DFT results

Within r2SCAN+rVV10 with HSE06 band edges, the orthorhombic CsS(010)/hexagonal WSe2(0001) heterointerface, coincidence cell 2 is found to have a hole barrier from CsS into WSe2 of 0.615 eV and an electron barrier from WSe2 into CsS of 1.90 eV.

the rhombohedral KDyS2(10-14)/tetragonal CuInSe2(110) heterointerface was studied in r2SCAN+rVV10 with HSE06 band edges (remark: 4f levels left out), where its hole barrier from KDyS2 into CuInSe2 equals -1.29 eV and its electron barrier from CuInSe2 into KDyS2 equals 1.13 eV.

Within r2SCAN+rVV10 with HSE06 band edges, the tetragonal AgInS2(101)/tetragonal HfSiO4(100) heterointerface is found to have a hole barrier from AgInS2 into HfSiO4 of 3.05 eV and an electron barrier from HfSiO4 into AgInS2 of -2.79 eV.

Within r2SCAN+rVV10 with HSE06 band edges, the tetragonal CaCrO4(110)/rhombohedral B6P(0001) heterointerface is found to have a hole barrier from CaCrO4 into B6P of -1.73 eV and an electron barrier from B6P into CaCrO4 of -1.38 eV.

Within r2SCAN+rVV10 with HSE06 band edges, the cubic ZnS(110)/tetragonal Tb2O2Te(101) heterointerface (remark: 4f levels left out) is found to have a hole barrier from ZnS into Tb2O2Te of -1.40 eV and an electron barrier from Tb2O2Te into ZnS of 0.237 eV.

the cubic NaF(100)/cubic TiPtSn(110) heterointerface, coincidence cell 2 was studied in r2SCAN+rVV10 with HSE06 band edges, where its hole barrier from NaF into TiPtSn equals -6.00 eV and its electron barrier from TiPtSn into NaF equals 1.63 eV.

the tetragonal CaGeN2(110)/cubic C(110) heterointerface was studied in r2SCAN+rVV10 with HSE06 band edges, where its hole barrier from CaGeN2 into C equals 0.340 eV and its electron barrier from C into CaGeN2 equals -0.956 eV.

Within r2SCAN+rVV10 with HSE06 band edges, the cubic Be2C(111)/cubic BP(111)B heterointerface is found to have a hole barrier from Be2C into BP of 0.186 eV and an electron barrier from BP into Be2C of 0.145 eV.

the trigonal MgAl2C2(10-11)/cubic AlAs(110) heterointerface was studied in r2SCAN+rVV10 with HSE06 band edges, where its hole barrier from MgAl2C2 into AlAs equals 0.0722 eV and its electron barrier from AlAs into MgAl2C2 equals 0.618 eV.

the cubic ThNiSn(110)/cubic Si(110) heterointerface was studied in r2SCAN+rVV10 with HSE06 band edges, where its hole barrier from ThNiSn into Si equals 0.0734 eV and its electron barrier from Si into ThNiSn equals -0.810 eV.

the tetragonal BaMoO4(112)/rhombohedral Bi2Se3(0001) heterointerface was studied in r2SCAN+rVV10 with HSE06 band edges, where its hole barrier from BaMoO4 into Bi2Se3 equals -2.53 eV and its electron barrier from Bi2Se3 into BaMoO4 equals 2.77 eV.

the hexagonal Sc2O2S(0001)/orthorhombic FeAs2(001) heterointerface was studied in r2SCAN+rVV10 with HSE06 band edges, where its hole barrier from Sc2O2S into FeAs2 equals -1.39 eV and its electron barrier from FeAs2 into Sc2O2S equals 0.529 eV.

the tetragonal Ba4Sb2O(101)/triclinic Mg2V2O7(010) heterointerface was studied in r2SCAN+rVV10 with HSE06 band edges, where its hole barrier from Ba4Sb2O into Mg2V2O7 equals 3.58 eV and its electron barrier from Mg2V2O7 into Ba4Sb2O equals 0.311 eV.

Within r2SCAN+rVV10 with HSE06 band edges, the rhombohedral GeTe(11-20)/SiC(100) (F-43m) heterointerface, coincidence cell 2 is found to have a hole barrier from GeTe into SiC of 1.97 eV and an electron barrier from SiC into GeTe of 0.447 eV.

I-42m Cu2CdSnTe4(101) on I-42d CuBS2(110) was studied in r2SCAN+rVV10 with HSE06 band edges, where its hole barrier from Cu2CdSnTe4 into CuBS2 equals 0.900 eV and its electron barrier from CuBS2 into Cu2CdSnTe4 equals -1.32 eV.

Within r2SCAN+rVV10 with HSE06 band edges, the cubic IrAs3(110)/cubic CdS(110) heterointerface is found to have a hole barrier from IrAs3 into CdS of 1.97 eV and an electron barrier from CdS into IrAs3 of 0.584 eV.